DFT results

r2SCAN meta-GGA run on AgAuSnO2 (C2/c) finished: density = 8.938 g/cm³, mean distance to the nearest neighbour = 2.097 Å, lattice constant a = 8.260 Å, lattice constant b = 9.131 Å, lattice constant c = 5.871 Å, β of the conventional cell = 130.1 °
DFT (PBEsol) run on tetragonal Gd2SbO2 (No. 139) finished: formation energy = -2.7 eV/atom
rev-vdW-DF2 run on rhombohedral NbMoS4 (No. 166), 2/2 SL finished: volume = 19 Å³/atom
HSE06 hybrid DFT run on MgMnW2O8 (P-1), 2 + 2 superlattice (remark: not the ground state) finished: mean distance from Mn to its 6 nearest neighbours = 2.173 Å